First-principles data

the surface reaction TiCl4(ad) → TiCl3(ad) + Cl(ad) on the Si termination of C54-TiSi2(111) in the presence of 17.6 preadsorbed H atoms per nm² (1.36 nm² cell) was studied in harmonic transition-state theory on r2SCAN+rVV10//rev-vdW-DF2 (remark: the same calculation in rev-vdW-DF2 missed its lab check on clean surfaces' barriers; the surface itself rearranges; the layer has a lower arrangement that the search missed; the barrier may be too high, as the path starts above the reactants' lowest state; the search may have missed a lower arrangement of the layer; may include a further rebuilding of the surface; may be too fast, as any rise to the separated fragments isn't counted), where its decadic logarithm of the forward rate coefficient in s⁻¹ at 200 °C equals 4.5, its decadic logarithm of the forward rate coefficient in s⁻¹ at 300 °C equals 5.9 and its decadic logarithm of the forward rate coefficient in s⁻¹ at 400 °C equals 6.8.
the reaction SiF* → F* + Si* on Si-terminated NbSi2(10-12) precovered with 13.7 Si per nm² (1.53 nm² cell) was studied in harmonic transition-state theory on r2SCAN+rVV10//rev-vdW-DF2 (remark: the same calculation in rev-vdW-DF2 missed its lab check on clean surfaces' barriers; the surface itself rearranges; the layer has a lower arrangement that the search missed), where its decadic logarithm of the forward rate coefficient in s⁻¹ at 200 °C equals 6.1, its decadic logarithm of the forward rate coefficient in s⁻¹ at 300 °C equals 7.3, its decadic logarithm of the forward rate coefficient in s⁻¹ at 400 °C equals 8.1 and its log10 k_b (s⁻¹ per site, unit coverages) at 300 °C equals 4.0.
the reaction Ru(hfac)2(CO)2* + O* → Ru(hfac)(CO)2* + CF3C(O)2CHC(CF3)O* on Ru(0001) precovered with 5.0 O per nm² (1.59 nm² cell, hfac: hexafluoroacetylacetonate) was studied in harmonic transition-state theory on optB88-vdW//rev-vdW-DF2 (remark: the same calculation in rev-vdW-DF2 missed its lab check on clean surfaces' barriers; only an estimate, as no saddle converged; may be too fast, as any rise to the separated fragments isn't counted), where its lg(k_f/s⁻¹) at 200 °C, site-normalised, unit coverages equals -10.6, its lg(k_f/s⁻¹) at 300 °C, site-normalised, unit coverages equals -6.4 and its lg(k_f/s⁻¹) at 400 °C, site-normalised, unit coverages equals -3.4.
the surface reaction SiH2Cl2(a) → SiH2Cl(a) + Cl(a) on the Si termination of TaSi2(10-12) in the presence of 11.8 preadsorbed Si atoms per nm² (1.53 nm² cell) was studied in harmonic transition-state theory on RPBE//rev-vdW-DF2 (remark: the reactant is unbound in this method, so this means little), where its decadic logarithm of the forward rate coefficient in s⁻¹ at 200 °C equals 3.3, its decadic logarithm of the forward rate coefficient in s⁻¹ at 300 °C equals 4.8 and its decadic logarithm of the forward rate coefficient in s⁻¹ at 400 °C equals 5.9.
the reaction HCOOH* → HCO* + OH* on Mo(321) precovered with 2.7 CH2CHCH2 per nm² (1.11 nm² cell) was studied in harmonic transition-state theory on rev-vdW-DF2 (remark: this method missed its lab check on clean surfaces' barriers), where its decadic logarithm of the forward rate coefficient in s⁻¹ at 200 °C equals 10.1, its decadic logarithm of the forward rate coefficient in s⁻¹ at 300 °C equals 10.6, its decadic logarithm of the forward rate coefficient in s⁻¹ at 400 °C equals 10.9 and its log10 k_b (s⁻¹ per site, unit coverages) at 300 °C equals -3.0.
Within harmonic transition-state theory on RPBE//rev-vdW-DF2, O transfer from IrO(cod)* to the Ir(100) surface, forming Ir(cod)* (cod: 1,5-cyclooctadiene) is found to have a decadic logarithm of the forward rate coefficient in s⁻¹ at 200 °C of 9.4, a decadic logarithm of the forward rate coefficient in s⁻¹ at 300 °C of 10.1, a decadic logarithm of the forward rate coefficient in s⁻¹ at 400 °C of 10.6 and a log10 k_b (s⁻¹ per site, unit coverages) at 300 °C of 4.6.
Within harmonic transition-state theory on rev-vdW-DF2, the reaction Ni(CH2CHCH2)2* → Ni(CH2CHCH2)(CH2CHCH)* + H* on Ni-terminated δ-Ni2Si(100) (axes b < a < c) precovered with 22.9 Ni per nm² (1.05 nm² cell) (remark: this method missed its lab check on clean surfaces' barriers; close to its periodic image, so may depend on the cell's size; an adsorbed state may be short-lived; the program warned about an electronic state; may be too fast, as any rise to the separated fragments isn't counted) is found to have a decadic logarithm of the forward rate coefficient in s⁻¹ at 200 °C of 10.1, a decadic logarithm of the forward rate coefficient in s⁻¹ at 300 °C of 10.5 and a decadic logarithm of the forward rate coefficient in s⁻¹ at 400 °C of 10.8.
Within harmonic transition-state theory on RPBE//rev-vdW-DF2, the reaction HfCp2(NH)Cl2* → Hf(HCl)Cp2NCl* on Hf/N-terminated HfN(100) (remark: the path's real top is probably higher; probably too high; only an estimate, as no saddle converged) is found to have a decadic logarithm of the forward rate coefficient in s⁻¹ at 200 °C of -19.3, a decadic logarithm of the forward rate coefficient in s⁻¹ at 300 °C of -13.4, a decadic logarithm of the forward rate coefficient in s⁻¹ at 400 °C of -9.2 and a log10 of the reverse rate constant in s⁻¹ at 300 °C of 3.1.
Within harmonic transition-state theory on r2SCAN+rVV10//rev-vdW-DF2, the elementary step RhCl2* + * → RhCl* + Cl* on Rh(100) (remark: the same calculation in rev-vdW-DF2 missed its lab check on barriers) is found to have a decadic logarithm of the forward rate coefficient in s⁻¹ at 200 °C of 10.5, a decadic logarithm of the forward rate coefficient in s⁻¹ at 300 °C of 10.9, a decadic logarithm of the forward rate coefficient in s⁻¹ at 400 °C of 11.3 and a log10 k_b (s⁻¹ per site, unit coverages) at 300 °C of 9.1.
the reaction MoO2Cl2* + SiI3* → MoO2Cl* + SiClI3* on hexagonal MoSi2(10-11) with Si termination was studied in harmonic transition-state theory on rev-vdW-DF2 (remark: this method missed its lab check on barriers; the surface itself rearranges; an adsorbate has partly split; a lower path, on which other bonds change too, may exist), where its lg(k_f/s⁻¹) at 200 °C, site-normalised, unit coverages equals -11.4, its lg(k_f/s⁻¹) at 300 °C, site-normalised, unit coverages equals -7.1 and its lg(k_f/s⁻¹) at 400 °C, site-normalised, unit coverages equals -4.1.
Within harmonic transition-state theory on optB88-vdW//rev-vdW-DF2, acac(ads) + HCOOH(ads) → Hacac(ads) + HCOO(ads) on Pt(111) (Hacac: acetylacetone (enol), acac: acetylacetonate) (remark: the same calculation in rev-vdW-DF2 missed its lab check on barriers) is found to have a lg(k_f/s⁻¹) at 200 °C, site-normalised, unit coverages of 12.8, a lg(k_f/s⁻¹) at 300 °C, site-normalised, unit coverages of 12.7, a lg(k_f/s⁻¹) at 400 °C, site-normalised, unit coverages of 12.6 and a log10 k_b (s⁻¹ per site, unit coverages) at 300 °C of 10.7.
Within harmonic transition-state theory on RPBE//rev-vdW-DF2, the surface dissociation step CoI2* + * → CoI* + I* on Co/Si-terminated CoSi2(110) (remark: DFT didn't follow the whole path) is found to have a decadic logarithm of the forward rate coefficient in s⁻¹ at 200 °C of 11.9, a decadic logarithm of the forward rate coefficient in s⁻¹ at 300 °C of 12.0, a decadic logarithm of the forward rate coefficient in s⁻¹ at 400 °C of 12.2 and a log10 k_b (s⁻¹ per site, unit coverages) at 300 °C of 3.2.
Within harmonic transition-state theory on optB88-vdW//rev-vdW-DF2, the reaction Al(CH3CH(CH2)CH3)2(iPr-amd)* → Al(CH3CH(CH2)CH3)(iPr-amd)* + CH3CH(CH2)CH3* on Al/Cu-terminated θ-CuAl2(101) (iPr-amd: N,N'-diisopropylacetamidinate) (remark: the same calculation in rev-vdW-DF2 missed its lab check on barriers) is found to have a decadic logarithm of the forward rate coefficient in s⁻¹ at 200 °C of 6.0, a decadic logarithm of the forward rate coefficient in s⁻¹ at 300 °C of 7.1, a decadic logarithm of the forward rate coefficient in s⁻¹ at 400 °C of 7.9, a log10 k_b (s⁻¹ per site, unit coverages) at 300 °C of 1.1 and a log10 of the reactive uptake coefficient per gas-surface collision at T = 300 °C of -1.9.
Within harmonic transition-state theory on r2SCAN+rVV10//rev-vdW-DF2, the reaction Ru(C6H6)(chd)* → Ru(chd)* + C6H6* on Al/Ru-terminated RuAl(110) (chd: 1,3-cyclohexadiene) (remark: the same calculation in rev-vdW-DF2 missed its lab check on barriers; the path may rise further; only an estimate, as no saddle converged; the slab's lower magnetic state isn't used) is found to have a decadic logarithm of the forward rate coefficient in s⁻¹ at 200 °C of -0.1, a decadic logarithm of the forward rate coefficient in s⁻¹ at 300 °C of 1.9, a decadic logarithm of the forward rate coefficient in s⁻¹ at 400 °C of 3.4, a log10 k_b (s⁻¹ per site, unit coverages) at 300 °C of -19.0 and a log10 of the reactive uptake coefficient per gas-surface collision at T = 300 °C of -4.6.
Within harmonic transition-state theory on r2SCAN+rVV10//rev-vdW-DF2, the reaction cyclo[C(CHCH2)CHCHCHCH]* → cyclo[C(CHCH)CHCHCHCH]* + H* on Ni/Si-terminated NiSi(010) (axes b < a < c) (remark: the same calculation in rev-vdW-DF2 missed its lab check on barriers) is found to have a decadic logarithm of the forward rate coefficient in s⁻¹ at 200 °C of -3.8, a decadic logarithm of the forward rate coefficient in s⁻¹ at 300 °C of -0.9, a decadic logarithm of the forward rate coefficient in s⁻¹ at 400 °C of 1.2 and a log10 k_b (s⁻¹ per site, unit coverages) at 300 °C of 1.9.
Within harmonic transition-state theory on rev-vdW-DF2, TiI4* → TiI3* + I* on the Al-terminated Al3Ti(110) surface with 3.6 CH3CH(CH2)CH3/nm² preadsorbed (1.4 nm² cell) (remark: this method missed its lab check on clean surfaces' barriers; it may split as it lands; may be too fast, as any rise to the separated fragments isn't counted) is found to have a decadic logarithm of the forward rate coefficient in s⁻¹ at 200 °C of 2.1, a decadic logarithm of the forward rate coefficient in s⁻¹ at 300 °C of 4.0 and a decadic logarithm of the forward rate coefficient in s⁻¹ at 400 °C of 5.2.
the reaction AlH2(hfac)* → AlH2* + hfac* on Al/Cu-terminated η2-CuAl(001) (axes b < c < a) (hfac: hexafluoroacetylacetonate) was studied in harmonic transition-state theory on RPBE//rev-vdW-DF2 (remark: only an estimate, as no saddle converged), where its decadic logarithm of the forward rate coefficient in s⁻¹ at 200 °C equals 1.1, its decadic logarithm of the forward rate coefficient in s⁻¹ at 300 °C equals 3.2, its decadic logarithm of the forward rate coefficient in s⁻¹ at 400 °C equals 4.7, its log10 k_b (s⁻¹ per site, unit coverages) at 300 °C equals 8.0 and its log10 of the reactive uptake coefficient per gas-surface collision at T = 300 °C equals -2.1.
Within harmonic transition-state theory on optB88-vdW//rev-vdW-DF2, the reaction MoOCl4* + H* → MoOCl3* + HCl* on Si-terminated Mo3Si(110) precovered with 14.8 H per nm² (1.35 nm² cell) (remark: the same calculation in rev-vdW-DF2 missed its lab check on clean surfaces' barriers; the layer rearranges into a higher form than its reference, and a lower one may exist; it may split as it lands; the barrier may be too high, as the path starts above the reactants' lowest state; the barrier may be too low, as DFT didn't follow the whole path; may be too fast, as any rise to the separated fragments isn't counted) is found to have a lg(k_f/s⁻¹) at 200 °C, site-normalised, unit coverages of -6.5, a lg(k_f/s⁻¹) at 300 °C, site-normalised, unit coverages of -2.9 and a lg(k_f/s⁻¹) at 400 °C, site-normalised, unit coverages of -0.4.
dissociation of adsorbed AlBrI into AlI* and Br* on Al-terminated ZrAl3(110) (D0₂₃ structure) was studied in harmonic transition-state theory on rev-vdW-DF2 (remark: this method missed its lab check on barriers), where its decadic logarithm of the forward rate coefficient in s⁻¹ at 200 °C equals 9.6, its decadic logarithm of the forward rate coefficient in s⁻¹ at 300 °C equals 10.1, its decadic logarithm of the forward rate coefficient in s⁻¹ at 400 °C equals 10.5 and its log10 k_b (s⁻¹ per site, unit coverages) at 300 °C equals 11.1.
the SiH4 + I → SiH3 + HI reaction with all species adsorbed on Si/Ti-terminated Ti5Si3(0001) was studied in harmonic transition-state theory on rev-vdW-DF2 (remark: this method missed its lab check on barriers; the program warned about an electronic state; a much lower path may exist; the path's real top is probably higher; only an estimate, as no saddle converged), where its lg(k_f/s⁻¹) at 200 °C, site-normalised, unit coverages equals -18.7, its lg(k_f/s⁻¹) at 300 °C, site-normalised, unit coverages equals -13.0, its lg(k_f/s⁻¹) at 400 °C, site-normalised, unit coverages equals -9.0 and its log10 k_b (s⁻¹ per site, unit coverages) at 300 °C equals 7.0.
the reaction SiH2I2* → SiHI2* + H* on Ru/Si-terminated CsCl-type RuSi(110) with 6.2 CO per nm² preadsorbed (0.97 nm² cell) was studied in harmonic transition-state theory on rev-vdW-DF2 (remark: this method missed its lab check on clean surfaces' barriers; it may split as it lands), where its decadic logarithm of the forward rate coefficient in s⁻¹ at 200 °C equals 7.3, its decadic logarithm of the forward rate coefficient in s⁻¹ at 300 °C equals 8.2 and its decadic logarithm of the forward rate coefficient in s⁻¹ at 400 °C equals 8.9.
the reaction CH3CH2CH2* → CH3CHCH2* + H* on Sc/Si-terminated ScSi(010) (axes c < a < b) was studied in harmonic transition-state theory on rev-vdW-DF2 (remark: this method missed its lab check on barriers), where its decadic logarithm of the forward rate coefficient in s⁻¹ at 200 °C equals 6.3, its decadic logarithm of the forward rate coefficient in s⁻¹ at 300 °C equals 7.6, its decadic logarithm of the forward rate coefficient in s⁻¹ at 400 °C equals 8.6 and its log10 k_b (s⁻¹ per site, unit coverages) at 300 °C equals 10.1.